Computed values

We ran HSE06 on H at an interstitial site in 2H-WTe2 and found that its E(+1/0) - E_VBM is 0.82 eV and its E_CBM - E(+1/0) is 0.42 eV. We ran r²SCAN+SOC on tetragonal Cu2ZnMnS4 (I-42m) and found that its Mn orbital moment for magnetization along the c axis is -0.002 μ_B, its S orbital moment for magnetization along the c axis is -0.002 μ_B, its orbital contribution to the Mn magnetic moment with spins oriented along the a axis is 0.003 μ_B and its orbital contribution to the S magnetic moment with spins oriented along the a axis is -0.002 μ_B. When hexagonal Ti2Co3Ge (P63/mmc) is calculated with r²SCAN+SOC, the magnetocrystalline anisotropy constant is 0.10 MJ/m³ and the magnetocrystalline anisotropy (MCA) is 0.0098 meV per magnetic atom. When Hf3Rh2IrGa3 (P-62m) is calculated with r²SCAN, the electric field gradient V_zz at Ir is 44.5 ×10²¹ V/m², the iridium electric field gradient (EFG) asymmetry parameter is 0.00, the Ir NQCC (absolute value) is 877 MHz and the highest nuclear quadrupole resonance frequency of iridium is 439 MHz. We ran r²SCAN with HSE06 band edges on Ca vacancy in Ca4(CN2)N2 (Pnma) (site 4c at 0.38 0.25 0.88, in the growth that favours it most) and found that its ΔE_f(q = +2) with the Fermi energy at the VBM is 1.51 eV. We ran r²SCAN on tetragonal Y5Au2In (I4/mcm) and found that its electric field gradient V_zz at Au is 18.9 ×10²¹ V/m², its gold electric field gradient (EFG) asymmetry parameter is 0.13, its Au NQCC (absolute value) is 249 MHz, its highest nuclear quadrupole resonance frequency of gold is 125 MHz, its electric field gradient V_zz at In is -5.82 ×10²¹ V/m² and its indium electric field gradient (EFG) asymmetry parameter is 0.00. When NbAs(001) (I41md) covered by Ti5Si3(10-10) (P63/mcm) is calculated with r²SCAN+rVV10 (remark: the work of separation and contact potential missed their lab checks), the work per unit area to separate the interface into two free surfaces is 3.41 J/m² and the Φ(film) − Φ(substrate) is -0.42 eV. We ran r²SCAN+SOC on Ge3As2Te6 (R-3m) (remark: The undoped crystal's own electrons and holes change the coefficient by 10 μV/K or more up to 10¹⁸ per cm³ at 300 K, up to 10¹⁹ at 600 K and up to 10²⁰ at 900 K, and the second set's often at heavier doping and lower temperature too. Those values hang on the gap, and on giving electrons and holes the same relaxation time. r2SCAN usually makes a gap too narrow) and found that its Seebeck coefficient α at 300 K without doping is 59 uV/K, its Seebeck coefficient α at 600 K without doping is 67 uV/K and its Seebeck coefficient α at 900 K without doping is 22 uV/K. We ran r²SCAN on Ir-193 Moessbauer spectrometry of tetragonal Ti2Co2RhIrSi2 (P-4m2) and found that its ΔE_Q(Ir) is -0.02 mm/s, its electric field gradient V_zz at Ir is -0.157 ×10²¹ V/m² and its iridium electric field gradient (EFG) asymmetry parameter is 0.00. When orthorhombic CaIrIn4 (Pmma) is calculated with HSE06+SOC, the a-axis Seebeck coefficient α_a (undoped, T = 900 K) is 6 uV/K, the thermopower S (undoped, b direction, 600 K) is 4 uV/K and the thermopower S (undoped, b direction, 900 K) is 6 uV/K. We ran DD-RSH-CAM on a Cu dopant on a Si site in zinc-blende Ge0.5Si0.5 and found that its E_ZPL (electron capture, initial charge 0) is 0.59 eV, its Franck-Condon shift d_FC for capture of an electron by a center of charge 0 is 0.14 eV, its mean phonon energy E_ph for capture of an electron by the 0 charge state is 29 meV, its peak emission energy E_em for electron capture at charge 0 (if radiative) is 0.45 eV and its photoluminescence linewidth at 300 K for recombination of a conduction-band electron with the defect in charge state 0 is 0.21 eV. When Y2AgAu (P4/mmm) is calculated with r²SCAN, the highest nuclear quadrupole resonance frequency of gold is 32.6 MHz. We ran r²SCAN+rVV10 on Os-189 Moessbauer spectrometry of triclinic Li2PbOsCl8 (P-1) and found that its Os quadrupole interaction eQV_zz is 18.78 mm/s, its electric field gradient V_zz at Os is 26.4 ×10²¹ V/m² and its osmium electric field gradient (EFG) asymmetry parameter is 0.76. When tetragonal CaMnCuGe2 (I-4m2) is calculated with r²SCAN+SOC, the Mn orbital moment for magnetization along the c axis is 0.013 μ_B and the orbital contribution to the Mn magnetic moment with spins oriented along the a axis is 0.012 μ_B. We ran r²SCAN on alpha-cristobalite SiO2 (300 K) and found that its a-axis lattice thermal conductivity of a single 100 nm grain is 6.8 W m⁻¹ K⁻¹, its grain-interior phonon thermal conductivity parallel to b at 100 nm grain size is 6.8 W m⁻¹ K⁻¹ and its κ_L along c in a single 100 nm grain is 7.4 W m⁻¹ K⁻¹. When CaB2S4 (Pbcn) (at 300 K) is calculated with r²SCAN, the cutoff frequency for 50% of the phonon heat transport in 100 nm grains is 163 1/cm.